Q: What does HISS give for a nitrogen–vacancy defect pair (N_{O}–V_{Ga}) in beta-gallium oxide in No. 12 (on the Ga site with 4 O neighbours at a mean 1.84 Å and the O site with 3 Ga neighbours at a mean 1.87 Å, net spin 1 μB at charge +1 and 2 μB at charge 0, in a metastable form at charge +1) (remark: it has rearranged away from the named sites; the same atoms are lower as another defect; one charge is never the lowest (negative U); from an extrapolated curve; such values missed their lab check)?
A: The energy released on relaxing charge state 0 from the equilibrium geometry of charge state +1 to its own is 4.97 eV.

Q: What does DFT-r2SCAN give for Y on Ca's site in CaF2 in Fm-3m (net spin 1 μB at charge 0 and 0 μB at charge -1, in a metastable form at charge -1) (remark: one charge is never the lowest (negative U); one charge would lose its carrier to a band; such values missed their lab check)?
A: The energy released on relaxing charge state 0 from the equilibrium geometry of charge state -1 to its own is 1.33 eV, the mean number of phonons emitted (Huang–Rhys factor) on relaxing in charge state 0 from the charge -1 geometry is 32, the effective phonon energy ħΩ in charge state 0, along the 0/-1 configuration coordinate is 34 meV, the effective phonon energy ħΩ in charge state -1, along the 0/-1 configuration coordinate is 32 meV and the emission FWHM at 0 K for hole capture in charge state -1 is 0.61 eV.